Computed values

At the HSE06-D3(BJ)//r²SCAN+rVV10 level, the etch step *Ti + *OH + HF(g) → *Ti-F + H2O(g) (HF turning OH into H2O, with its F going to Ti; once the site has reacted with 1 HF) on bare tetragonal SrTiO3(001), TiO2-ended (1.21 nm² cell) (remark: not checked against measurements) shows a ΔE_ads before reaction (negative if bound) of -0.93 eV, a ΔE (separated reactants → separated products) of -0.47 eV, a reaction energy to the adsorbed products, referenced to the separated reactants, excluding desorption of -1.05 eV and an E_des(product) of 0.58 eV.

At the HSE06 level, silicon-site cerium (Ce_Si) in beta-Si3N4 (remark: less sure for a partly filled d or f shell; a charge may not be stable; the carriers may be the host's own; the host's gap may be too narrow; not checked against measurements) shows a transition level ε(-1/-3) measured from the VBM of 5.69 eV and a transition level ε(-1/-3) measured down from the CBM of 0.08 eV.

According to r²SCAN ΔSCF, a Zn atom (with a share of the trapped electrons; neighbours O at 1.91, 1.99 and 2.10 Å; nearest metal Zn at 2.42 Å; 1.83 Å from the defect) at an O vacancy (charge 0; the missing O was bonded to 1 In and 3 Zn; nearest metals Zn at 1.5 Å, Zn at 1.7 Å, Zn at 1.8 Å, In at 2.3 Å and Zn at 3.3 Å) in amorphous InGaZnO_x (In/Ga/Zn molar ratio 1/1/4) (remark: not checked against measurements; a learned potential made the glass) has a Zn 2p binding energy relative to the average for zinc in the defect-free film of 0.20 eV.

According to r²SCAN on HSE06 geometries, the vacancy–magnesium complex (V_O–Mg_In) in bixbyite In2O3 (charge +2, spin 1/2, on the In site with 6 O at a mean 2.19 Å, about C1 symmetry, nucleus: In with 6 O at 2.15 to 2.26 Å, 2.26 Å from the atom with the most spin) (remark: the isotropic part lacks core polarization) has an isotropic hyperfine coupling constant a_iso for ¹¹⁵In of -60.3 MHz and a ¹¹⁵In dipolar hyperfine coupling T (A∥ = A_iso + 2T) of -1.80 MHz.